First-principles data

Formula & Space group & Functional & Fermi-surface average of v$_F$ [10⁵ m/s] \\
\hline
L11 NiCu & R$\bar{3}$m, no. 166 & PBEsol & 3.514 \\